Simulation summary

Compound; Space group; Case; Theory; Maximum local spin moment [Bohr magnetons]
SrCoF₆; R3̄m, rhombohedral; -; mBEEF; 3.398
OsHBr6; C2/m; at 2 GPa; mBEEF; 1.721